Task: estimate the PBEsol+SOC result for CaCrO3 (No. 221) (remark: not the ground state).
Answer: net magnetic moment 0.36 μB per atom

Task: estimate the PBEsol result for Li4CoSn2S7 (C2) (remark: doubtful).
Answer: hole mass (harmonic mean over directions) 3.174 m_e

Task: estimate the r²SCAN result for W2Co (No. 63).
Answer: volume 14.0 Å³ per atom

Q: What does rev-vdW-DF2 give for HgN6 (No. 14) (biaxial ε_∥ = -0.75%, (100) plane)?
A: The hole mass (harmonic mean over directions) is 2.413 m_e, the energy relative to the unstrained cell is -0.067 meV/atom and the mean in-plane stress, positive in tension is -0.015 GPa.

Task: estimate the rVV10 result for C2N2O6S2 (No. 15) (at a pressure of 1.5 GPa) (remark: doubtful).
Answer: hole mass (harmonic mean over directions) 6.482 m_e

Task: estimate the HSE06 result for Ga5P3As2 (C2) (+1.12% shear strain between [010] and [001]).
Answer: mean distance to the nearest neighbour 2.384 Å, shortest distance from As to its first shell of neighbours 2.443 Å and longest distance from As to its first shell of neighbours 2.458 Å

Task: estimate the LDA result for TaSn3S2Se6 (No. 156).
Answer: density of states within about 0.4 eV of the Fermi level 0.235 states/eV per atom

Q: What does r2SCAN0 give for Cd2Pb3Sn3S8 (No. 25) (+0.5% strain applied along the [100] axis)?
A: The calculated smallest direct gap is 0.880 eV.